formula; space group; case; method; remark; γ_surf [J m⁻²]
tetragonal Bi₂GaIn(001) surface; P4₂/nmc; 9.9 Å thin film; PBE; -; 0.19
tetragonal HgCs₂O₂(110) surface; I4/mmm; 6.4 Å thin film; LDA; doubtful: it includes the strain energy of another functional's geometry; 0.21
vacancy-ordered double perovskite rubidium hexabromostannate(111) surface; Fm3̄m; 12.3 Å thin film; rSCAN; doubtful: it includes the strain energy of another functional's geometry; 0.07
tetragonal Li₃PS₂Se₂(100) surface; P4̄2₁m; 6.2 Å thin film; PBE; -; 0.19